Crystal & Space group & System & Theory & Remark & Result \\
\hline
[Sn(OH)2(H2O)4]2+ = [Sn(OH)3(H2O)3]+ + H+ (aqueous) & - & - & DLPNO-CCSD(T)/CBS//B3LYP-D4 plus ωB97M-V/SMD solvation with no outer waters and a literature proton hydration energy & the same calculation in ωB97M-V/SMD missed its lab check; the method's mean absolute error on like measurements is 4.4 log units & pKa at 25 °C -5.8 \\
amorphous In-Ga-Zn oxide (In:Ga:Zn = 1:1:2) & - & Ga atom (neighbours O at 1.79, 1.82 and 1.84 Å; nearest metal Ga at 2.90 Å; 2.04 Å from the defect) at an O vacancy (charge +1; the missing O was bonded to 2 Ga and 1 Zn; nearest metals Ga at 1.6 Å, Ga at 2.0 Å, Zn at 2.3 Å, Zn at 3.5 Å and Ga at 3.6 Å) & r2SCAN & not checked against measurements; a learned potential made the glass; this method's Ga and In couplings were 30 to 70% too small in two measured radicals; the isotropic part lacks core polarization; this form is never the stable one in HSE06 & isotropic ⁶⁹Ga hyperfine coupling 157 MHz; principal ⁶⁹Ga hyperfine value (smallest in size) 132 MHz; principal ⁶⁹Ga hyperfine value (middle in size) 133 MHz; principal ⁶⁹Ga hyperfine value (largest in size) 208 MHz \\
the reaction SiH3SiHSiH3* → SiH3SiH* + SiH3* on Si-terminated ZrSi2(021) (axes c < a < b) & - & - & rev-vdW-DF2 & an earlier saddle may be higher & Si-Si distance in the transition state (breaking bond) 3.15 Å; magnitude of the transition state's imaginary frequency (rigid slab) 140 cm-1; net Bader charge on the adsorbate in the transition state -0.48 e; zero-point correction to the forward barrier -0.04 eV \\
Cl-covered Si(001)-2×1 & - & reaction SiH4(g) + Cl* → SiH3* + HCl(g) (exchange with a surface group; the two bonds swap partners) at a surface Si atom, 2.36 nm² cell & transition-state theory on HSE06-D3(BJ)//r²SCAN+rVV10 & not checked against measurements; other bonds change too & log10 of the rate of crossing the barrier in s⁻¹ (from the gas at 1 Torr, per free site, 400 °C) -10.0; log10 of the rate of crossing the barrier in s⁻¹ (from the gas at 1 Torr, per free site, 600 °C) -6.9; log10 of the rate of crossing the barrier in s⁻¹ (from the gas at 1 Torr, per free site, 800 °C) -4.9; log10 of the rate of crossing the barrier in s⁻¹ (from the gas at 1 Torr, per free site, 1000 °C) -3.6 \\
SiIOH(a) → SiOH(a) + I(a) on the Si-terminated (112) face of the tetragonal polymorph of WSi2 & - & - & harmonic transition-state theory on r²SCAN+rVV10//rev-vdW-DF2 & the same calculation in rev-vdW-DF2 missed its lab check on barriers & log10 of the forward rate constant in s⁻¹ (200 °C) 11.2; log10 of the forward rate constant in s⁻¹ (300 °C) 11.4; log10 of the forward rate constant in s⁻¹ (400 °C) 11.6 \\
the gas-phase ion-pair formation e⁻ + GeH(NMe2)2 → GeH(NMe2)⁺ + NMe2⁻ + e⁻ & - & - & ωB97M-V//ωB97X-D3(BJ) & not checked against measurements & thermochemical threshold energy at 0 K 9.06 eV \\
gaseous FeF3 & - & name: iron trifluoride & B2GP-PLYP-D3(BJ)//ωB97X-D3(BJ) & not checked against measurements & adiabatic ionization energy 13.21 eV; vertical electron affinity 3.16 eV; adiabatic electron affinity 3.50 eV; anion vertical detachment energy 3.93 eV \\
Rh deposition reaction RhCl(CO)2(g) + 1/3 Al(CH3)3(g) → Rh(s) + 1/3 AlCl3(g) + 1/2 C2H6(g) + 2 CO(g) & - & - & r²SCAN+rVV10//rev-vdW-DF2 & this method missed its lab check, putting depositions too far uphill & electronic reaction energy -0.87 eV; reaction free energy with each gas at 1 bar (200 °C) -1.67 eV; reaction free energy with each gas at 1 bar (300 °C) -1.82 eV; reaction free energy with each gas at 1 bar (400 °C) -1.97 eV \\
the reaction COOH* → CO* + OH* on Al/Sc-terminated Al3Sc(111) & - & - & RPBE//rev-vdW-DF2 & - & activation barrier from the adsorbed reactant 0.37 eV \\
β-gallium oxide & - & native Ga interstitial adjacent to a S dopant on an O site, charge +1, on the Ga site with 6 O at 1.94 to 2.08 Å and the O site with 3 Ga at 1.84 to 1.94 Å, atom: Ga with 3 O at 1.95 to 2.01 Å, 1 Ga at 2.23 Å and 1 S at 2.31 Å, part of the defect & r2SCAN & - & Bader charge of Ga (ground state) 1.29 e \\
Ga-substituted rutile TiO2 with interstitial hydrogen (16-f.u. supercell, 1 Ga_Ti, 1 H_i) & - & most stable ordering identified (P1), optimized at zero stress, undistorted rutile axes labeled so that a ≤ b & LDA & the same calculation in PBEsol on the r2SCAN+rVV10 structure missed its lab check; the rutile cell can't hold a distortion that may lower it & optical permittivity along a 6.92; optical permittivity along b 7.01; optical permittivity along c 8.29 \\
Si-Ge bond breaking by NH2O⁻(aq) in SiGe modeled as a Si(GeH3)(OH)2-GeH3 cluster & - & plus 3 explicit H2O, etchant conc. 1 M, proceeding associatively & r²SCAN-D4/SMD//B3LYP-D4 & this method missed its lab check & Gibbs energy of the reactant complex relative to the separated reactants (25 °C) -32.1 kJ/mol; Gibbs energy of the first transition state relative to the separated reactants (Si-O forms and H transfer, 25 °C) 8.9 kJ/mol; Gibbs energy of the first intermediate relative to the separated reactants (adduct, 25 °C) -17.0 kJ/mol; Gibbs energy of the second transition state relative to the separated reactants (Si-Ge breaks, 25 °C) -7.9 kJ/mol; Gibbs energy of the second intermediate relative to the separated reactants (with the bond broken and a new group on the center, 25 °C) -40.1 kJ/mol; Gibbs energy of the third transition state relative to the separated reactants (H transfer, 25 °C) -38.4 kJ/mol \\
2×1 reconstruction of the Si0.5Ge0.5 (100) surface terminated with one hydrogen per dimerized atom & - & SiH4 adsorbed, supercell area of 1.22 nm² & ωB97M-V//r²SCAN+rVV10 & not checked against measurements; one random arrangement of the alloy & molecular adsorption energy (negative if bound) -0.28 eV \\
surface reaction CH2C(O)CHC(CH)O_ads → CH2C(O)CHC(C)O_ads + H_ads on single-crystal Mo(321) & - & - & rev-vdW-DF2 & not checked against measurements & reaction energy (each species adsorbed separately) -0.62 eV \\
the reaction CH2CH* → C2H2* + H* on Si-terminated PtSi(011) (axes b < a < c) & - & - & RPBE//rev-vdW-DF2 & not checked against measurements & reaction energy (each species adsorbed separately) 0.00 eV \\
zirconium trialuminide (Al3Zr) & I4/mmm & vacant Zr site, Al3Zr-type structure & RPBE + transition-state theory with r²SCAN vibrations & the same calculation in r2SCAN missed its lab check on diffusion in compounds & log10 of the defect's own diffusion coefficient in cm²/s at 300 °C (in the basal plane) -28.9 \\
SiMe3F adsorbed on bare Co(0001) & - & associative (non-dissociative) adsorption at 1.19 nm⁻² & r²SCAN+rVV10 & at best metastable, as a reacted form is lower in r2SCAN+rVV10 & shortest bond from adsorbate F to surface Co 2.31 Å; largest change in Si-F bond length on adsorption 0.029 Å \\
zinc-blende gallium phosphide & - & As dopant on a Ga site & r2SCAN & - & unpaired electrons (charge +2) 0.0; unpaired electrons (charge +1) 1; unpaired electrons (charge 0) 0.0; unpaired electrons (charge -1) 1; local moment on the As atom (charge +1, in its PAW sphere) 0.10 μB; local moment on the As atom (charge -1, in its PAW sphere) 0.25 μB \\
SiO2/Si(001) interface & - & added N atom (bonded to 3 Si at 1.81 to 1.82 Å; 4.2 Å into the Si from the interface) at N on Si's site with added H (charge 0; 3.5 Å into the Si from the interface) in a stack & r²SCAN ΔSCF on HSE06 geometries & atoms' shifts narrowly missed their lab check; one small model of the interface & core-level N 1s binding energy (from the valence band maximum of Si, calibrated to one measured line) 397.28 eV \\
diffusion of subsurface N toward the Si-terminated NiSi2(111) surface & - & 2.0 N nm⁻², initial state: lowest-energy site 2.58–5.16 Å deep, final state: lowest-energy site ≤ 2.58 Å deep & RPBE on rescaled rev-vdW-DF2 geometries & not checked against measurements; a whole plane shifted sideways, so it may depend on the slab's size; a lower minimum on the inner side makes the barrier from there higher & overall barrier (without zero-point energy) 0.39 eV \\
AlClF_ad → AlF_ad + Cl_ad on Al-terminated γ-TiAl (110) & - & - & rev-vdW-DF2 & - & Al-Cl distance in the transition state (breaking bond) 3.31 Å; magnitude of the transition state's imaginary frequency (rigid slab) 63 cm-1; net Bader charge on the adsorbate in the transition state -1.06 e; zero-point correction to the forward barrier -0.01 eV \\
the aqueous cleavage of the Si-N bond of Si(NHSiH3)(NH2)2-NHSiH3 (a cluster model of silicon nitride) by water (helped by H3PO4) & - & 3 further explicit waters, etchant at 1 mol/L, associative path & B3LYP-D4/C-PCM & this method missed its lab check; probably overstates the barrier, as another protonated group would leave first; ωB97M-V's Si-N barriers are far below those from measured etch rates & Gibbs energy rise at 25 °C (between the two points that set ωB97M-V's barrier) 24.7 kJ/mol \\
unsupported (100) nanosheet comprising 6 cationic layers of m-ZrO2 (P21/c) & - & 1 O adsorbed as peroxide per 28 Å² cell on each surface & r²SCAN+rVV10 & not checked against measurements & surface energy (mean of both faces, relative to the crystal and free O2 at 0 K) 2.15 J/m²; energy relative to the bulk monoclinic (P21/c) phase and free O2 at 0 K 618.3 meV per cation; energy change from the bare film (per O added as a peroxide, taking up O2, negative if favorable) 0.337 eV; magnitude of the difference between its faces' vacuum levels 0.00 eV; change in ionisation energy from the bare film (from the bulk band edge, mean of both faces) 0.10 eV \\
oxygen vacancy near the interface between a HfO2/SiO2 stack and Si0.75Ge0.25(001) strained to the silicon lattice & - & 0.3 Å into the Si0.75Ge0.25 from interface 1, the upper (001) face of Si0.75Ge0.25 against SiO2, total charge 0, reaction: among the atoms of Si-Si + HCl, a step that breaks Si-Si and O-H and forms Si-H and Si-H & HSE06 & one path at one site in one model; a more direct path may be much lower; not checked against measurements & energy of the transition state relative to the neutral site alone and HCl in the gas 1.12 eV \\